Computed values

Compound, Symmetry, Method, Formation energy [eV/atom]
monoclinic In2S5, "C2/c, monoclinic", r2SCAN+rVV10, -0.47
orthorhombic Hf4IrGa3, "Pmm2, orthorhombic", r²SCAN, -0.69